First-principles data

- Mn5Se8 [C2/m]: DFT-PBEsol (remark: doubtful) maximum local spin moment 2.691 Bohr magnetons
- K3CrF6 [Fm-3m]: DFT (LDA) maximum local spin moment 2.955 Bohr magnetons